Computed values

r²SCAN run on amorphous InGaZnO4 (cooled at 270 K/ps), Zn atom (bonded to 3 O and 1 H; to 4 O without the defect; 1.66 Å from the defect) at an O vacancy holding one H (charge -1; as H on metal; the missing O was bonded to 1 In and 3 Zn; nearest metals In at 1.6 Å, In at 1.8 Å, Zn at 2.0 Å, Zn at 3.6 Å and In at 3.9 Å) (remark: such values missed their lab check; a learned potential made the glass; metals trap two of the electrons, and in HSE06 such forms are almost never as stable as charge +1; includes a lasting rearrangement of the glass) finished: nuclear quadrupole coupling constant C_Q of ⁶⁷Zn = 20.7 MHz, electric-field-gradient (EFG) asymmetry η = 0.51